Calculated properties

| compound | space group | case | functional | result |
|---|---|---|---|---|
| Zr2WIn | P4/mmm | - | GGA-PBEsol | crystallographic density Dx 10.04 g/cm³; average nearest-neighbor distance ⟨dNN⟩ 2.916 angstrom; lattice parameter a 3.443 angstrom; unit-cell parameter c 6.715 angstrom; average nearest-neighbor distance at the 8-coordinate W site 2.872 angstrom |
| Zn2SnTe2Se2 | P2 | - | N12 | mean atomic volume 28 Å^3/atom |
| Ag2MgZnAs2 | P-4m2 | - | r2SCAN meta-GGA | DOS within ~0.2 eV of EF 0.064 states/eV per atom |
| Hg2Zn3CdSe6 | P1 | - | HSE06 hybrid DFT | average distance d_avg from Cd to the 4 nearest atoms 2.640 angstrom |
| BAlAs2 | Pmm2 | +3% biaxial strain in the (001) plane, other dimensions held | PET-OMat-S+D3(BJ) (machine-learned potential) | energy difference ΔE with respect to the unstrained lattice 20.66 meV/atom; avg. in-plane stress (+ = tension) 5.762 GPa |
| BaNiSn2 | R-3m | in the BaPdSn2 lattice | GGA-PBEsol | DOS within ~0.2 eV of EF 0.430 states/eV per atom; mean magnitude of the group velocity on the Fermi surface 5.301 10⁵ m/s; direction-averaged Drude plasma frequency 3.652 eV; in-plane Drude plasma frequency 4.048 eV; Drude plasma frequency for light polarized along c 2.691 eV; mean ρ0 × λ over crystal directions 22.21 10⁻¹⁶ Ω m² |
| Ba2IrAuN | P4/mmm | - | r2SCAN meta-GGA | DOS within ~0.2 eV of EF 0.380 states/eV per atom |
| CsLiI2 | Immm | - | vdW-DF | mean atomic volume 44 Å^3/atom |